Simulation summary

With rVV10, we obtain for ordered HfSe₁.₅S₀.₅ (P3̄m1) a C33 of 42.09 GPa, a C44 of 10.55 GPa, a highest Gamma-point phonon wavenumber of the calculated cell of 275.3 cm-1, a mixing enthalpy with respect to P3̄m1 HfS₂ and P3̄m1 HfSe₂ of 3.076 meV per atom and a ν_H of 0.234.

Calculations on MgO2 (Pa-3) with DFT-r2SCAN yield a static dielectric constant of 6.3.

Calculations on BaSeI (Immm) (on the lattice of BaTeI) with GW (G₀W₀@HSE06) yield a calculated bandgap energy of 4.12 eV.

Calculations on InGaAlAs₃ (P3m1) with PET-OMat-S (machine-learned potential) yield a lowest zone-center optical phonon frequency (negative if imaginary) of 43.87 cm-1, an isotropic average of the lattice thermal conductivity tensor at 300 K of 15.74 W/m·K, a 300 K lattice thermal conductivity (LTC) transverse to the c axis of 17.42 W/m·K, a lattice contribution to the c-axis thermal conductivity at 300 K of 12.37 W/m·K and an orientation-averaged phonon thermal conductivity at 300 K for isotopically pure material of 15.82 W/m·K.

Calculations on Zr₃Pt₂LiZn₃ (P6̄2m) with r2SCAN+SOC yield a volume of 17.2 Å³ per atom.

Calculations on In₂Ga₃P₂As₃ (Imm2) (-2% biaxial strain in the (001) plane) with PET-MAD-S 1.6 (machine-learned potential) yield a lowest zone-center optical phonon frequency (negative if imaginary) of 49.84 cm-1.

With DFT-HSE06, we obtain for ScZrCu2Ga2 (P-6m2) a density of states within about 0.2 eV of the Fermi energy of 0.567 states/eV per atom.

With DFT-r2SCAN, we obtain for rock-salt radium selenide a volume of 40.1 Å³ per atom.

With SCAN, we obtain for LiVOsSi (F4̄3m) a calculated bandgap energy of 0.30 eV.

Calculations on RbK₂OCl (P4/mbm) with RS-DDH yield a calculated bandgap energy of 3.47 eV.

Calculations on Sn₂BiNbO₆ (R3) with rVV10 yield a volume of 17.8 Å³ per atom.

With r2SCAN+SOC, we obtain for Mg₂LaY₃ (P4/mmm) a density of states within about 0.4 eV of the Fermi energy of 1.173 states/eV per atom and a mixing enthalpy with respect to P4/mmm MgLa₂ and P4/mmm MgY₂ of 0.248 meV per atom.

With MACE-MPA-0 (machine-learned potential), we obtain for SrPtO₃ (Imma) (-1% biaxial strain in the (100) plane) a lowest zone-center optical phonon frequency (negative if imaginary) of -52.89 cm-1.

With PBEsol+DMFT, we obtain for niobium disulfide (R3̄m) (-0.5% biaxial strain in the (0001) plane) a largest long-lived d-shell local moment in the paramagnetic state of 0.149 μ_B, a maximum instantaneous local moment of a d shell of 1.675 μ_B and a mass enhancement factor of 1.109.

With DFT-HSE06, we obtain for Ga₃AlSbAs₃ (Amm2) a volume of 24.4 Å³ per atom.

With MACE-MPA-0 (machine-learned potential), we obtain for Ti₂TaWN₄ (I4/mmm) a lowest zone-center optical phonon frequency (negative if imaginary) of -118.0 cm-1.

With PBEsol+D3(BJ), we obtain for BaAgSb (P6₃/mmc) a ΔE_f of -0.78 eV/atom.

With PET-OMat-S+D3(BJ) (machine-learned potential), we obtain for CuZnInSe₃ (Cm) a volume of 23.8 Å³ per atom.

With MACE-MPA-0 (machine-learned potential), we obtain for SrLaFe (Cmcm) a bulk modulus B_0 of 21 GPa.

Calculations on Li₂TlAsCl₆ (R3̄) with MACE-MPA-0 (machine-learned potential) yield a G_VRH of 7.90 GPa, an isotropic Young's modulus in the Voigt–Reuss–Hill (VRH) scheme of 20.50 GPa, a C11 of 39.86 GPa, a C12 of 13.58 GPa, a C13 of 8.34 GPa and a C33 of 20.79 GPa.

With DFT-r2SCAN, we obtain for NbTiSi₂ (Pmn2₁) a density of states within about 0.2 eV of the Fermi energy of 0.491 states/eV per atom.

Calculations on BaBr₃ (P1̄) with DFT-r2SCAN yield a calculated minimum direct band gap of 2.427 eV.

With DFT-r2SCAN, we obtain for TiAuZnSn (Pmmm) a density of states within about 0.2 eV of the Fermi energy of 0.449 states/eV per atom and a mean carrier speed at the Fermi energy of 4.805 10⁵ m/s.

Calculations on Cr₂Ni (Fmmm) with DFT-HSE06 yield a volume of 10.8 Å³ per atom.

With r2SCAN+rVV10, we obtain for BaSrLi4 (Immm) a volume of 36.3 Å³ per atom.

With DFT-PBEsol, we obtain for Rb₂K₃LiO₂Te (Pmm2) (remark: doubtful) an ε_∞ (isotropic average) of 3.481 and a static refractive index n(0) averaged over directions of 1.866.

With SevenNet-0+D3(BJ) (machine-learned potential), we obtain for Li2SnO3 (Cmmm) a volume of 10.4 Å³ per atom.

With DFT-PBEsol, we obtain for cubic BaFeO₃ (+2.4% biaxial strain in the (111) plane, other dimensions held) (remark: without LO-TO splitting) a maximum zone-center phonon frequency (no LO-TO splitting) of 423 cm-1.

With DFT-r2SCAN, we obtain for AgCdAlSe₃ (Cm) a ΔE_f of -0.72 eV/atom.

Calculations on CaMgTl₂BrCl₅ (P1) (at 4 GPa) with DFT-PBEsol yield a volume of 24.1 Å³ per atom.

Calculations on GeNb₃C₃Sn (Pmm2) (+0.5% biaxial strain in the (001) plane) with HSE12s yield a density of states within about 0.2 eV of the Fermi energy of 0.383 states/eV per atom.

Calculations on PdNi2Ge4 (R-3m) with MACE-MPA-0 (machine-learned potential) yield a G_VRH of 39.97 GPa, an isotropic Young's modulus in the Voigt–Reuss–Hill (VRH) scheme of 107.5 GPa, a C11 of 147.6 GPa, a C12 of 99.52 GPa, a C13 of 82.15 GPa and a C33 of 228.2 GPa.